Computed values

- unsupported 8-cation-layer (011) slab cleaved from ferroelectric o-Hf0.5Zr0.5O2 (Pca21), polar c axis, alternating Hf and Zr planes, under +1.5% biaxial strain, clean surfaces: r2SCAN+rVV10 (remark: the same calculation in HSE06 missed its lab check; it may have no barrier to the lower form; only metastable; the k-mesh can miss a band edge) ionisation energy (from the bulk band edge, polarization's positive face) 5.62 eV, ionisation energy (from the bulk band edge, polarization's negative face) 7.26 eV
- antipolar o-ZrO2 (100) film (Pbca, freestanding, 6 cation layers thick), 10.1 × 5.3 × 5.1 Å cell setting, -3% equibiaxial strain, adsorbate-free: one-shot HSE06 on r2SCAN+rVV10 orbitals and geometries (remark: this method missed its lab check; it may have no barrier to the lower form; only metastable; the k-mesh can miss a band edge) ionisation energy (from the bulk band edge, face with the higher vacuum level) 8.82 eV, ionisation energy (from the bulk band edge, face with the lower vacuum level) 8.79 eV
- unsupported 6-cation-layer HfO2 (-111) slab cleaved from the monoclinic P21/c phase, after adsorption of 2 H2O per 44 Å² on each of the two surfaces: r2SCAN+rVV10 (remark: not checked against measurements; sensitive to the arrangement of H; the k-mesh can miss a band edge) ionisation energy (mean of both faces) 6.50 eV, electron affinity (mean of both faces) 1.89 eV, calculated band gap (counting any surface states) 4.61 eV